[CCSD(T)//ωB97X-D3(BJ)] GeCl2(NH3) → GeCl2 + NH3 (gas phase) (remark: not checked against measurements): energy required to break the bond at T = 0 K = 0.83 eV
[RPBE on rescaled r²SCAN geometries] cubic nickel disilicide (Fm-3m), free-standing (111) nanofilm (thickness 0.62 nm), 6 atomic planes, both surfaces ending in Si 0.78 Å above the adjacent Ni plane as cut, ordered N overlayer adsorbed on the upper surface at a coverage of 8 atoms nm⁻² (remark: this method missed its lab check on elements' work functions): average work function of the top and bottom surfaces = 5.51 eV
[rev-vdW-DF2] surface reaction Si2H6* + F* ⟶ SiH3SiH2* + HF* on the W(110) slab (remark: not checked against measurements; an adsorbate has partly split): ΔEr (each adsorbed species calculated separately) = 1.32 eV
[scalar-relativistic MP2] an isolated pair of neutral B and Mo atoms, lowest electronic state found, classical scattering by the repulsive part of the potential, by centre-of-mass energy (remark: not checked against measurements): momentum-transport cross section for collisions at 100 eV = 2.35 Å², momentum-transport cross section for collisions at 300 eV = 1.34 Å², momentum-transport cross section for collisions at 1000 eV = 0.609 Å², momentum-transport cross section for collisions at 3000 eV = 0.260 Å²
[ωB97M-V//ωB97X-D3(BJ)] the gas-phase ion-pair formation e⁻ + P(SiH3)2 → P(SiH3)⁻ + SiH3⁺ + e⁻ (remark: not checked against measurements): thermodynamic threshold (T = 0 K) = 9.28 eV
[CCSD(T)//ωB97X-D3(BJ)] CF3OH → CF3 + OH (gas phase), parent molecule: trifluoromethanol (remark: not checked against measurements): energy required to break the bond at T = 0 K = 4.88 eV
[ωB97M-V//ωB97X-D3(BJ)] gas-phase ligand exchange WH2Cp2 + Al(CH3)2Cl → WHCp2Cl + AlH(CH3)2 (remark: not checked against measurements; the saddle lies below the separated products): activation enthalpy ΔH‡ at 298 K for the singlet pathway from isolated reactants = 100.8 kJ/mol
[transition-state theory on rev-vdW-DF2//r²SCAN+rVV10] clean (0001) surface of ruthenium, reaction Ru(tmm)(CO)3 → C7H5O3Ru* + H* (by C-H scission; Ru(tmm)(CO)3 = tricarbonyl(trimethylenemethane)ruthenium) at a full inhibitor layer of butanal (bound by butanal → C4H7O* + ½ H2; 3.8 per nm²), less one molecule per cell,, 1.57 nm² supercell, gas pressure 10 Pa (remark: not checked against measurements; an unconfirmed saddle; assumes that the H is carried off; the inhibitors move aside, over an unknown barrier; with estimated vibrations): log10 of the net turnover frequency in s⁻¹ at 150 °C, neglecting competing reactions = -0.9, log10 of the net turnover frequency in s⁻¹ at 250 °C, neglecting competing reactions = -1.0, log10 of the net turnover frequency in s⁻¹ at 350 °C, neglecting competing reactions = -1.0
[rev-vdW-DF2 with HSE06 band edges] rutile MgF2 (P42/mnm), interstitial Al, with the pure elements as reservoirs (remark: a lower state may be missing; an unsure finite-size correction; not checked against measurements): formation energy (EF = Eg/2) = 0.16 eV, defect charge state q (EF at midgap) = 3 e
[PBE0-D3(BJ)//ωB97X-D3(BJ)] Cl atom elimination from SiH2FCl upon gas-phase electron capture to leave the SiH2F⁻ anion (remark: not checked against measurements): thermodynamic threshold (T = 0 K) = 3.41 eV
[B3LYP-D4/C-PCM] intermediate in the aqueous cleavage of the Si-O bond of Si(CH3)(OH)2-OSiH3 (a cluster model of a low-k organosilicate) by acid hydrolysis with H3O⁺, 3 further explicit waters, etchant at 1 mol/L, associative path; at this point: adduct: interatomic distance r(Si-O) for the bond to the departing group = 1.847 Å
[PBE0-D3(BJ)//ωB97X-D3(BJ)] the gas-phase dissociative ionization e⁻ + GeF2(OH) → GeF(OH)⁺ + F + 2 e⁻ (remark: not checked against measurements): thermodynamic threshold (T = 0 K) = 13.40 eV
[r²SCAN] gallium nitride, H–As defect pair (H_i–As_N), charge state +1 (remark: such values missed their lab check, which had only other elements): initial-state Ga 2p core-level binding energy shift relative to the pristine crystal for an atom 1.8 Å from the defect center = 1.53 eV, initial-state Ga 2p core-level binding energy shift relative to the pristine crystal for an atom 2.2 Å from the defect center = 0.63 eV, Ga 2p binding-energy shift from the defect-free crystal in the initial-state approximation (average of 2 atoms 2.9 Å from the defect center) = 0.51 eV, Ga 2p binding-energy shift from the defect-free crystal in the initial-state approximation (average of 2 atoms 3.1 Å from the defect center) = 0.51 eV, initial-state Ga 2p core-level binding energy shift relative to the pristine crystal for an atom 3.8 Å from the defect center = 0.58 eV, initial-state Ga 2p core-level binding energy shift relative to the pristine crystal for an atom 4.2 Å from the defect center = 0.42 eV
[r²SCAN+rVV10] H-terminated Si(110) (one H per surface Si atom), etch step (*Si)(*SiH)2SiH + HF(g) + H2O(g) → (*SiH)2SiHF + *SiH + H2O(g) (HF breaking the Si-Si back bond, with H2O as the proton's relay), computational cell spanning 1.25 nm² in the surface plane (remark: this method missed its lab check on barriers; a higher saddle may lie on the way; the saddle covers only part of the step): activation barrier relative to the adsorbed reactants = 1.77 eV, transition-state energy minus the sum of the isolated reactant energies = 1.05 eV, reverse barrier from the adsorbed products = 1.94 eV
[r²SCAN+rVV10] amorphous SiO2 with 4.1 OH per nm², reaction O-[C3H9Si]* + AlMe2(OiPr) → O-AlMe(OiPr)* + [C3H9Si]Me (AlMe2(OiPr) = isopropoxodimethylaluminium) at a full inhibitor layer of (dimethylamino)trimethylsilane (bound by SiMe3(NMe2) + H* → SiC3H9* + C2H7N; 2.8 per nm²), less one molecule per cell,, 1.45 nm² cell (remark: one patch of a glass that a learned potential made; the slab has a lower form): Bader charge on the reacting O atom in the transition state = -1.69 e, Bader charge on the reacting Si atom in the transition state = 2.84 e, Bader charge on the reacting Al atom in the transition state = 2.50 e, Bader charge on the reacting C atom in the transition state = -0.74 e
[LAK on r²SCAN geometries] a-In–Ga–Zn–O with cation ratio In:Ga:Zn = 2:1:1, O atom (bonded to 1 In, 1 Ga and 1 Zn at 1.83 to 2.13 Å), defect-free, melt-quenched sample 2 (remark: such values missed their lab check; a learned potential made the glass): nuclear quadrupole coupling constant C_Q of ¹⁷O = 4.72 MHz